DFT results

Compound, Symmetry, Case, Method, Result
Sc2Ru5GeB2, "P4/mbm, no. 127", -, r²SCAN, ratio of absorption cross-section to particle volume for a small sphere suspended in water at wavelengths of 400 to 700 nm 11 μm²/μm³; ratio of absorption cross-section to particle volume for a small sphere suspended in water at wavelengths of 700 to 1350 nm 7.7 μm²/μm³
Mg8CuGa2, C2/m, -, r²SCAN, ratio of absorption cross-section to particle volume for a small sphere suspended in water at wavelengths of 400 to 700 nm 7.9 μm²/μm³; ratio of absorption cross-section to particle volume for a small sphere suspended in water at wavelengths of 700 to 1350 nm 2.7 μm²/μm³
ZnSn4Sb5, "R3m, no. 160", -, r2SCAN+rVV10, real relative permittivity (n² − k²) at 633 nm 8.0; imaginary relative permittivity (2nk) at 633 nm 8.7
BaAu4Al8Si, "I4/mmm, no. 139", -, r²SCAN, mean atoms-in-molecules (AIM) basin volume for Ba 24.1 Å^3; mean atoms-in-molecules (AIM) basin volume for Au 37.1 Å^3; mean atoms-in-molecules (AIM) basin volume for Al 8.5 Å^3; mean atoms-in-molecules (AIM) basin volume for Si 29.7 Å^3
La2PdZn5, Cmcm, -, r²SCAN, mean atomic volume 20 Å3/atom
Ti4CoGa3, "P4/mmm, no. 123", -, r²SCAN, intraband plasma frequency 3.21 eV; √⟨v_F²⟩ 3.07 ×10⁵ m/s; ρ0λ product 15.5 ×10⁻¹⁶ Ω m²; min. plasma freq. 1.70 eV; Drude plasma energy (maximum over directions) 3.75 eV; resistivity × MFP along the best axis 11.4 ×10⁻¹⁶ Ω m²
C2H3CuN4, "P2_1/c, no. 14", -, r2SCAN+rVV10 shifted to the HSE06 gap, "E_onset (direct absorption, α = 1/μm) 4.19 eV; calculated optical absorption onset relative to Eg 0.16 eV; E_onset (direct absorption, α = 10/μm) 4.76 eV; α_dir(589 nm) 0.00 per μm; ideal solar cell efficiency for a 0.5 μm thick absorber with direct absorption only 0.0 %"
Ta6Mo2Os, C2/m, -, r²SCAN, real relative permittivity (n² − k²) at 633 nm 4.0; imaginary relative permittivity (2nk) at 633 nm 27
La3Mg3IrPt2, "P-62m, no. 189", -, r²SCAN, mean atomic volume 23 Å3/atom
Hf2Ni9Al, "P4/mmm, no. 123", -, r²SCAN, nearest-neighbour bond length d(Ni–Al) 2.48 Å; dNN(Ni–Ni) 2.48 Å; nearest-neighbour bond length d(Hf–Ni) 2.59 Å
Fr4CuSb2Cl12, "C2/m, no. 12", -, r2SCAN+rVV10, DOS-weighted average of E − EF over occupied Cl 3p states -3.01 eV
Na3Tm2ScTe6, C2/m, -, r2SCAN+rVV10, nearest-neighbour bond length d(Sc–Te) 2.96 Å; nearest-neighbour bond length d(Tm–Te) 3.03 Å; nearest-neighbour bond length d(Na–Te) 3.17 Å
Ba2MgSnSe5, Cmc21, -, HSE06, calculated band gap 0.7 eV
Cs2AgMgF6, "P4/mmm, no. 123", -, r²SCAN, total magnetic moment per atom 0.0 μB/atom
SrCu8P4, "I4/m, no. 87", -, r²SCAN, interband contribution to ε2 at 0.5 eV 30; interband contribution to ε2 at 0.75 eV 11; interband contribution to ε2 at 1 eV 7.8; interband contribution to ε2 at 1.25 eV 10; interband contribution to ε2 at 1.5 eV 13; interband contribution to ε2 at 2 eV 11
YIrIn, P-62m, 193Ir Mössbauer spectrum, r²SCAN, average isomer shift relative to Ir metal 1.04 mm/s